Compound & Case & Functional & Remark & Eckart-barrier tunneling enhancement factor at the highest saddle point at 100 °C & Eckart-barrier tunneling enhancement factor at the highest saddle point at 200 °C & Eckart-barrier tunneling enhancement factor at the highest saddle point at 300 °C & Eckart-barrier tunneling enhancement factor at the highest saddle point at 400 °C \\
\hline
gas-phase abstraction Mo(N(CH3)2)4 + OH → Mo(CH3NCH2)(N(CH3)2)3 + H2O & - & ωB97M-V//ωB97X-D3(BJ) & spin-contaminated & 1 & 1 & 1 & 1 \\
gas-phase ligand-exchange reaction Ga(CH$_3$)$_3$ + SiH$_2$Cl$_2$ → GaH(CH$_3$)$_2$ + SiHCl$_2$CH$_3$ & - & ωB97M-V//ωB97X-D3(BJ) & - & 1 & 1 & 1 & 1 \\
gas-phase reaction HfI4 + Si(NH2)(OSiH3)3 → Hf(NH2)I3 + SiI(OSiH3)3 & second reactant: a molecular model of an amino group on oxide; surface modeled: silicon oxynitride & ωB97M-V//ωB97X-D3(BJ) & another of the model's groups binds in the highest saddle, which may lie too low & 1 & 1 & 1 & 1 \\
gas-phase silylation reaction Ni(CH$_2$CHCH$_2$)$_2$ + Si$_2$H$_6$ → Ni(CH$_2$CHCH$_2$)(SiH$_3$) + SiH$_3$CH$_2$CHCH$_2$ & - & ωB97M-V//ωB97X-D3(BJ) & - & 1 & 1 & 1 & 1 \\
gas-phase protolysis Ni(CH2CHCH2)Cp + N2H4 → Ni(NH2NH)Cp + CH3CHCH2 & - & ωB97M-V//ωB97X-D3(BJ) & - & 4.8 & 2.5 & 1.8 & 1.6 \\
the gas-phase silylation SnCl4 + Si2H6 → Sn(SiH3)Cl3 + SiH3Cl & - & ωB97M-V//ωB97X-D3(BJ) & - & 1 & 1 & 1 & 1 \\
gas-phase oxidative addition Pt(CH3)2(cod) + Si2H6 → Pt(SiH3)2(CH3)2(cod) & cod: 1,5-cyclooctadiene & ωB97M-V//ωB97X-D3(BJ) & - & 1 & 1 & 1 & 1 \\
gas-phase reaction Si(CH3)3(N(CH3)2) + SiH(OSiH3)3 → Si(CH3)3(Si(OSiH3)3) + HN(CH3)2 & second reactant: a molecular model of a hydride; surface modeled: silica & ωB97M-V//ωB97X-D3(BJ) & - & 1 & 1 & 1 & 1 \\
gas-phase silylation Ni(CH2CHCH2)Cp + SiH2Cl2 → Ni(SiHCl2)Cp + CH3CHCH2 & - & ωB97M-V//ωB97X-D3(BJ) & - & 1.4 & 1.3 & 1.2 & 1.1 \\
gas-phase ligand-exchange reaction SiHCl$_3$ + AlH$_3$ → SiH$_2$Cl$_2$ + AlH$_2$Cl & - & ωB97M-V//ωB97X-D3(BJ) & - & 1 & 1 & 1 & 1 \\
gas-phase reaction Si(CH3)3(NHSi(CH3)3) + B(OH)(OSiH3)2 → Si(CH3)3(OB(OSiH3)2) + Si(CH3)3(NH2) & second reactant: a molecular model of boron's hydroxyl; surface modeled: silica & ωB97M-V//ωB97X-D3(BJ) & - & 1 & 1 & 1 & 1 \\
bimolecular gas-phase insertion step SiH$_2$ + AlF$_3$ → Al(SiH$_2$F)F$_2$ & - & ωB97M-V//ωB97X-D3(BJ) & - & 1 & 1 & 1 & 1 \\
gas-phase ligand exchange Si(CH3)3(N(CH3)2) + Zn(C2H5)2 → Si(CH2CH3)(CH3)3 + Zn(N(CH3)2)(C2H5) & - & ωB97M-V//ωB97X-D3(BJ) & - & 1 & 1 & 1 & 1 \\
the gas-phase reaction MoCl5 + Si(NH2)4 → Mo(NH2)Cl4 + SiCl(NH2)3 & second reactant: a molecular model of an amino group; surface modeled: silicon nitride & ωB97M-V//ωB97X-D3(BJ) & - & 1 & 1 & 1 & 1 \\
gas-phase ligand exchange ScCp3 + Al(CH3)3 → Sc(CH3)Cp2 + Al(CH3)2Cp & - & ωB97M-V//ωB97X-D3(BJ) & - & 1 & 1 & 1 & 1 \\
gas-phase reaction Si(CH3)2(N(CH3)2)2 + Si(OCH3)(OSiH3)3 → Si(CH3)2(N(CH3)2)(OSi(OSiH3)3) + N(CH3)3 & second reactant: a molecular model of a methoxy group; surface modeled: silica & ωB97M-V//ωB97X-D3(BJ) & - & 1.3 & 1.2 & 1.1 & 1.1 \\